MgZn₃O₄ in Cm
functional: CHGNet 0.3.0 (machine-learned potential)
volume: 12.4 Å³/atom